Q: What does r²SCAN give for K$_{2}$H$_{2}$I$_{3}$Br in P3m1?
A: The volume is 43.5 Å³/atom.